SrPaUS6 in P-31c | r²SCAN+rVV10 | nearest neighbours (U–S): 2.61 Å | nearest neighbours (Pa–S): 2.64 Å | nearest neighbours (Sr–S): 3.02 Å
orthorhombic Sb<sub>2</sub>Se<sub>4</sub>Sr in Cmcm | r²SCAN+rVV10 | nearest neighbours (Sb–Se): 2.76 Å | nearest neighbours (Sr–Se): 3.02 Å